{"compound": "B3 Co2", "space_group": "P63/mmc", "method": "PBEsol+DMFT", "largest lasting moment of a d shell in the paramagnet [μB]": 0.100, "largest instantaneous moment of a d shell [μB]": 1.421, "mass enhancement of the quasiparticles": 1.216}
{"compound": "Hg4 Se1 Te4 Zn1", "space_group": "R3m", "system": "under uniaxial strain of +1% in the [0001] direction", "method": "PBE0-1/3", "calculated smallest direct gap [eV]": 1.018}
{"compound": "In4Al2P5As", "space_group": "P3m1", "system": "on the lattice of In4Ga2P5As", "method": "GW (G0W0 from r2SCAN)", "calculated band gap [eV]": 1.56}
{"compound": "Cd1 Ni5 P1", "space_group": "P4/mmm", "method": "HSE06", "formation energy [eV per atom]": -0.20}
{"compound": "Al2 O6 Pb1 Zr1", "space_group": "R3", "system": "R3 chemical order, 23% hetero-pairs", "method": "MGGAC", "calculated band gap [eV]": 3.12}
{"compound": "Cu4 Pt1 U1", "space_group": "F-43m", "method": "MACE-MPA-0 (machine-learned potential)", "formation energy [eV per atom]": -0.16}
{"compound": "O1 Sr1 Te1 Zn1", "space_group": "P63mc", "method": "DD-r2SCANH", "calculated band gap [eV]": 3.43}
{"compound": "Ag3 Al2 In1 Se6", "space_group": "I-4", "method": "PET-MAD-S 1.6 (machine-learned potential)", "bulk modulus [GPa]": 52}
{"compound": "B1 N2 Sc1", "space_group": "R3m", "method": "GW (G0W0 from HSE06)", "calculated band gap [eV]": 3.97}
{"compound": "In4Al3Sb7", "space_group": "R3m", "method": "v2-sregTM", "calculated band gap [eV]": 0.56}
{"compound": "La2OsIrSi4", "space_group": "Amm2", "method": "PBEsol", "density [g/cm³]": 8.590, "mean distance to the nearest neighbour [Å]": 2.580, "lattice constant a [Å]": 4.118, "lattice constant b [Å]": 4.232, "lattice constant c [Å]": 17.14, "mean distance from the Ir site to its 4 nearest neighbours [Å]": 2.395}
{"compound": "Co5 Pd1 Pt2", "space_group": "R3m", "system": "spin-polarized, FM", "method": "PBEsol", "lattice constant a [Å]": 2.624, "lattice constant c [Å]": 49.91, "density [g/cm³]": 13.25, "mean distance to the nearest neighbour [Å]": 2.504}